Computed values

| formula | space group | case | functional | remark | result |
|---|---|---|---|---|---|
| TiSi2 | Cmcm | Hf migration by the vacancy mechanism, on Ti's site, paired with a vacancy of Ti, axes a < c < b | RPBE on r2SCAN geometries | the same calculation in r2SCAN missed its lab check | Q at fixed vacancy concentration 5.09 eV |
| amorphous multicomponent oxide with In, Ga and Zn cations in a mole ratio of 1:3:2 | - | O atom (bonded to 2 Ga and 1 Zn; 3.91 Å from the defect) at interstitial H (charge -1; as H on metal; nearest metals Ga at 1.6 Å, Zn at 1.8 Å, Ga at 3.1 Å, In at 3.2 Å and Ga at 3.3 Å) | LAK on r2SCAN geometries | such values missed their lab check; a learned potential made the glass; usually not the lowest form at this charge | ¹⁷O quadrupole coupling constant (C_Q) 5.43 MHz |
| amorphous HfO2 with 6.7×10¹⁴ F atoms/cm² | - | ligand transfer F* + SiCl(CH3)3 → Cl* + SiF(CH3)3, which hands Cl to a top Hf atom (originally bonded to 5 F and 1 O), 1.19 nm² slab cell | r2SCAN+rVV10 | not checked against measurements; one patch of a glass that a learned potential made; the surface is metastable, as it has a lower form | adsorption energy before reaction (negative if bound) -0.90 eV; net reaction energy including product desorption, relative to the separated reactants -0.15 eV; ΔE from separated reactants to adsorbed products, prior to desorption -0.83 eV; ΔE_des of the gaseous product 0.68 eV |
| perovskite BaTiO3 with 1 Sc for Ti and 1 interstitial H in 8 formula units | - | lowest arrangement found, stress-free, space group P1 | LDA | not checked against measurements | computed band gap Eg 2.10 eV |
| amorphous Ga-Zn mixed oxide with a molar Ga-to-Zn ratio of 1:2 | - | Ga atom (bonded to 4 O; 3.01 Å from the defect) at interstitial H (charge +1; as a hydroxyl; nearest metals Ga at 2.5 Å, Zn at 2.5 Å, Zn at 2.8 Å, Ga at 3.0 Å and Zn at 3.3 Å) | r2SCAN | not checked against measurements; a learned potential made the glass; includes a lasting rearrangement of the glass; without the cell's charged background, about 0.2 eV higher per unit of positive charge; with the core hole its sign may differ | initial-state gallium 1s core-electron binding energy minus its mean value in the film without defects 0.14 eV; initial-state Ga 1s core-level binding energy shift relative to the same atom in the defect-free structure 0.17 eV |
| sublimation Zn2(C7H14NS2)4(s) → Zn2(C7H14NS2)4(g) (C7H14NS2 has SMILES CCCCN(CC)C(=S)[S-]) | - | molecular crystal, space group Pbca, 4 formula units per primitive cell, an ordered model of a disordered crystal | r2SCAN+rVV10//rev-vdW-DF2 | the same calculation in rev-vdW-DF2 missed its lab check on differences between like compounds | sublimation energy at 0 K without ZPE 277.4 kJ mol⁻¹; Δ_subH at 298 K (approximated by static Δ_subE − 2RT) 272.5 kJ mol⁻¹ |
| amorphous Ga-Zn mixed oxide with a molar Ga-to-Zn ratio of 5:1 | - | O atom (of a hydroxyl; neighbours Ga at 1.86 Å (which has 4 O), Ga at 1.89 Å (4 O); H at 1.001 Å; 1.0 Å from the defect) at an O vacancy holding two H (charge +2; as one H on metal and a hydroxyl; the missing O was bonded to 3 Ga; nearest metals Ga at 1.6 Å, Ga at 2.6 Å, Ga at 3.0 Å, Ga at 3.3 Å and Ga at 3.3 Å) | r2SCAN | not checked against measurements; a learned potential made the glass; without the cell's charged background, about 0.2 eV higher per unit of positive charge; with the core hole its sign may differ | initial-state oxygen 1s core-electron binding energy minus its mean value in the film without defects 1.07 eV; initial-state O 1s core-level binding energy shift relative to the same atom in the defect-free structure 1.34 eV |
| rutile TiO2 with 1 In for Ti and 1 Ta for Ti in 16 formula units | - | lowest arrangement found, stress-free, space group Cm, the ideal rutile cell's axes a ≤ b, single domain at 0 K and fixed strain | PBEsol | the same calculation in r2SCAN+rVV10 missed its lab check; the rutile cell can't hold a distortion that may lower it; functionals disagree on how polar it is; the cell is polar, so this may be a frozen ferroelectric's response; undoped rutile TiO2 comes out much too soft | directionally averaged static relative permittivity εr 267; static κ along the a axis 285; static εr along b 285; static εr along c 232 |
| [Pd(C2H6NO)(H2O)2]⁺ cation in water | - | square planar, singlet, ligand bound by 1 alcohol O and 1 amine N; ligand, in any protonation state: ethanolamine | B3LYP-D4/C-PCM with no outer waters | - | bond length between palladium and the ligand's alcohol O 1.965 angstrom; d(Pd–N_amine) 2.026 angstrom; palladium–water bond length 2.116 angstrom |
| amorphous Ta2O5 with 4.7 OH per nm² | - | adsorbed product of the step O-H* + ZrCp(NMe2)3 → O-Zr(C5H5)(NMe2)2* + HNMe2, coverage 0.79 per nm² | r2SCAN on r2SCAN+rVV10 geometries | one small patch, and a learned potential made the glass; the surface is metastable, as it has a lower form; the product may have lower forms | ΔE_vac (adsorbate-covered minus adsorbate-free surface) -0.47 eV |
| oxygen vacancy with incorporated nitrogen near the interface between amorphous HfO2 and the amorphous SiO2 beneath it | - | 1.5 angstroms inside the SiO2 (amorphous) from interface 1 | HISS | one site in one model; the same calculation in HSE06 missed its lab check | (+1/-1) charge transition level above the a-HfO2 VBM 2.37 eV |
| protolytic elimination of HF from ReF6 + HCl to form ReClF5 in the gas phase | - | - | transition-state theory with Eckart tunneling on CCSD(T)//ωB97X-D3(BJ) | the same calculation in ωB97M-V missed its lab check on rates; strong spin-orbit coupling is left out; its basis overbinds saddles with such heavy atoms, so the barrier is probably too low | log₁₀[k∞(100 °C)/(cm³ molec⁻¹ s⁻¹)] -27.2; log₁₀[k∞(200 °C)/(cm³ molec⁻¹ s⁻¹)] -24.2; log₁₀[k∞(300 °C)/(cm³ molec⁻¹ s⁻¹)] -22.3; log₁₀[k∞(400 °C)/(cm³ molec⁻¹ s⁻¹)] -20.9 |
| a single Na adatom on bare AlN(10-10) | - | - | transition-state theory on rev-vdW-DF2 with r2SCAN+rVV10's prefactor | the same calculation in r2SCAN+rVV10 missed its lab check on barriers | single-path hopping rate in the second most favourable direction at 25 °C 81 s⁻¹; single-path hopping rate in the second most favourable direction at 100 °C 15000 s⁻¹; single-path hopping rate in the second most favourable direction at 250 °C 6e+06 s⁻¹; single-path hopping rate in the second most favourable direction at 400 °C 1.7e+08 s⁻¹ |
| protolytic elimination of HCl from CrO2Cl2 + HI to form CrO2ClI in the gas phase | - | - | CCSD(T)//ωB97X-D3(BJ) | the same calculation in ωB97M-V missed its lab check on transition metals' reaction enthalpies | enthalpy of reaction at 298 K -14.4 kJ mol⁻¹ |
| ordered Hf0.5Zr0.5O2 | Pc, #7 | La–H complex (La_Zr–H_i), atomically ordered alloy, global-minimum geometry for each charge state q | HSE06 | not checked against measurements | (0/2-) defect level above the top of the valence band 3.86 eV; dε(0/-2)/dP, referenced to the VBM 3 meV/GPa; pressure coefficient of EC − ε(0/-2) 8 meV/GPa |
| the reaction TiCl4* → TiCl3* + Cl* on Al-terminated Al3Ti(110) precovered with 17.9 Ti per nm² | - | 1.4 nm² cell | harmonic transition-state theory on rev-vdW-DF2 | this method missed its lab check on clean surfaces' barriers; the surface itself rearranges; may be too fast, as any rise to the separated fragments isn't counted | log10 of the probability of reaction per surface impingement from the gas at 300 °C 0.0 |
| am-In2O3 | - | In atom (bonded to 6 O; to 5 O without the defect; 2.52 Å from the defect) at interstitial H (charge -1; as a hydroxyl; nearest metals In at 2.5 Å, In at 2.7 Å, In at 2.9 Å, In at 2.9 Å and In at 3.1 Å) | r2SCAN | not checked against measurements; a learned potential made the glass; the structure isn't a minimum in HSE06; it may ionize in a larger cell; metals trap two of the electrons, and in HSE06 such forms are almost never as stable as charge +1; without the cell's charged background, about 0.2 eV higher per unit of positive charge; with the core hole its sign may differ | initial-state indium 1s core-electron binding energy minus its mean value in the film without defects -0.48 eV; initial-state In 1s core-level binding energy shift relative to the same atom in the defect-free structure -0.36 eV |
| balanced reaction Ni(CH2CHCH2)2(g) + 12 H2O(g) ⟶ Ni(s) + 17 H2(g) + 6 CO2(g) | - | - | optB88-vdW//rev-vdW-DF2 | this method missed its lab check, putting depositions too far uphill | electronic energy of reaction 3.97 eV; thermodynamic driving force as ΔG of reaction at 200 °C, each gas at 1 bar -3.89 eV; thermodynamic driving force as ΔG of reaction at 300 °C, each gas at 1 bar -4.92 eV; thermodynamic driving force as ΔG of reaction at 400 °C, each gas at 1 bar -5.99 eV |
| amorphous multicomponent oxide with In, Ga and Zn cations in a mole ratio of 1:2:1 | - | O atom (bonded to 2 In and 1 Zn at 1.98 to 2.10 Å), non-defective cell, melt-quench realization 5 | HSE06 on r2SCAN geometries | such values missed their lab check; a learned potential made the glass | ¹⁷O quadrupole coupling constant (C_Q) 5.92 MHz |
| amorphous multicomponent oxide with In, Ga and Zn cations in a mole ratio of 1:1:4 | - | O atom (bonded to 1 In and 3 Zn at 1.90 to 2.34 Å), non-defective cell, melt-quench realization 5 | r2SCAN | such values missed their lab check; a learned potential made the glass; the sign means little, as η is near 1 | ¹⁷O quadrupole coupling constant (C_Q) 3.81 MHz; ηQ 0.96 |
| the reaction RuF* → Ru* + F* on Ru/Si-terminated CsCl-type RuSi(110) precovered with 14.4 Ru per nm² | - | 0.97 nm² cell | rev-vdW-DF2 | this method missed its lab check on clean surfaces' barriers; the surface itself rearranges; the program warned about an electronic state | forward activation barrier from the adsorbed reactant 0.72 eV; reverse barrier referenced to the products adsorbed separately 0.85 eV; difference in gas-referenced transition-state energy between the covered and clean surfaces (covered − clean) -2.03 eV |
| low-density amorphous InGaZnO4 (5.24 g/cm³) | - | metal atom (of those within 4 Å) whose 1s level changes most at an O vacancy (charge +2) | LAK ΔSCF on r2SCAN geometries | not checked against measurements; a learned potential made the glass; some sites aren't minima in HSE06; some sites include a lasting rearrangement of the glass | 1σ scatter in ΔEB(In 3d) over 6 sites where the atom is In 0.34 eV |
| H-Si(111) surface with each top Si atom singly terminated | - | etch step (*Si)3Si(OH) + H2O(g) + NH3(g) → (*Si)2Si(OH)2 + *SiH + NH3(g) (H2O breaking the Si-Si back bond, with NH3 as the proton's relay), A_cell = 1.15 nm² | rev-vdW-DF2//r2SCAN+rVV10 | r2SCAN+rVV10 missed its lab check on barriers; a higher saddle may lie on the way; the saddle covers only part of the step | ΔE‡ relative to the adsorbed reactants 2.05 eV; E(TS) − E(separated reactants) 1.08 eV; backward barrier from the surface-bound products 1.36 eV |
| NbSi2 | P6222 | Pd migration by the interstitial mechanism | optB86b-vdW on r2SCAN geometries | not checked against measurements | energy barrier for migration parallel to [100] 1.28 eV; Em (3D) 1.63 eV; formation energy of the highest transition state for Pd migration, referenced to bulk Pd 3.82 eV |